First-principles data

Formula & Space group & Case & Theory & Calculated width of the largest electronic gap close to E_F [eV] & Calculated highest occupied to lowest unoccupied eigenvalue gap [eV] \\
\hline
ZnCd₃Se₂Te₂ & Pmm2 & neutral antisite Cd on the Zn sublattice, 32-atom cell & HSE & 1.363 & 1.363 \\